{"formula": "a single Pt adatom on bare wurtzite ZnO(10-10)", "xc": "transition-state theory on r2SCAN+rVV10", "remark": "this method missed its lab check on barriers; the adatom is metastable, as it's lower once it enters or rearranges the surface; the program warned about an electronic state", "k_hop,2 per path, second-easiest direction (T = 25 °C) [s⁻¹]": 7.4e-11, "k_hop,2 per path, second-easiest direction (T = 100 °C) [s⁻¹]": 2.5e-06, "k_hop,2 per path, second-easiest direction (T = 250 °C) [s⁻¹]": 0.35, "k_hop,2 per path, second-easiest direction (T = 400 °C) [s⁻¹]": 260}
{"formula": "isolated Ir adatom on clean β-Mo₂N(001)", "xc": "transition-state theory on RPBE with rev-vdW-DF2's prefactor", "remark": "the same calculation in r2SCAN+rVV10 missed its lab check on barriers; the adatom is metastable, as it's lower once it enters or rearranges the surface", "k_hop,2 per path, second-easiest direction (T = 25 °C) [s⁻¹]": 2.6e-13, "k_hop,2 per path, second-easiest direction (T = 100 °C) [s⁻¹]": 2.2e-08, "k_hop,2 per path, second-easiest direction (T = 250 °C) [s⁻¹]": 0.0093, "k_hop,2 per path, second-easiest direction (T = 400 °C) [s⁻¹]": 12}